Calculated properties

SOGGA run on WSr₂O₅ (C2/c) (remark: doubtful: it includes the strain energy of another functional's geometry) finished: energy of formation = -2.70 eV per atom
N12 run on AgPdCaSi₂ (I-4m2) finished: energy of formation = -0.52 eV per atom
PBEsol run on ZnSrO₂ (P4/mmm) finished: energy of formation = -2.03 eV per atom
r²SCAN run on Ag2AlF5 (Immm) finished: energy of formation = -2.55 eV per atom
r2SCAN-L run on Sc2TeSe (R3m) finished: energy of formation = -1.48 eV per atom
rSCAN run on CaGe₂Ir₂ (I4/mmm) finished: energy of formation = -0.52 eV per atom
HSE06 run on MoGeAs (P4/nmm) (remark: doubtful: it includes the strain energy of another functional's geometry) finished: energy of formation = -0.04 eV per atom
vdW-DF run on ordered Cs₀.₅Li₀.₅ZnP (P-3m1) finished: energy of formation = -0.61 eV per atom
LDA run on Zr₃MgAs (Pm-3m) finished: energy of formation = -0.04 eV per atom
HSE06 run on ordered ScP₀.₅As₀.₅ (R-3m) (remark: doubtful: it includes the strain energy of another functional's geometry) finished: energy of formation = -1.65 eV per atom
LAK run on Rh₄W (I4/mmm) (remark: doubtful: it includes the strain energy of another functional's geometry) finished: energy of formation = -0.03 eV per atom
r²SCAN run on CdAu₂GeSe₂S₂ (P1) finished: energy of formation = -0.34 eV per atom
SevenNet-0 (machine-learned potential) run on CuSrGe₃ (I4mm) finished: energy of formation = -0.35 eV per atom
HSE06 run on ordered Hg₀.₂₅Mg₀.₇₅Se₀.₂₅Te₀.₇₅ (P3m1) finished: energy of formation = -0.92 eV per atom
vdW-DF3-opt2 run on RbAlSi (P63/mmc) finished: energy of formation = -0.05 eV per atom
LDA run on Al₃Ga₂InAs₆ (P3m1) finished: energy of formation = -0.37 eV per atom
vdW-DF-cx run on SnPt₄ (I4/m) finished: energy of formation = -0.18 eV per atom
r2SCAN+rVV10 run on Pb5Au2O8 (I4/mmm) finished: energy of formation = -0.85 eV per atom
LDA run on Au₅Co (Cmmm) (remark: not the ground state; doubtful: it includes the strain energy of another functional's geometry) finished: energy of formation = 0.20 eV per atom
r²SCAN run on Ag₃Pd (P6₃/mmc) finished: energy of formation = -0.07 eV per atom
HSE06 run on Mg3Pt2PdGa3 (P-62m) finished: energy of formation = -0.75 eV per atom
r²SCAN run on PdPtRuTa (Pmmm) finished: energy of formation = -0.50 eV per atom
HSE06 run on AlGa₂IrSc₃Ge₂ (Amm2) finished: energy of formation = -0.94 eV per atom
vdW-DF-cx run on Ti₂Ge (P4/nmm) (remark: doubtful: it includes the strain energy of another functional's geometry) finished: energy of formation = -0.63 eV per atom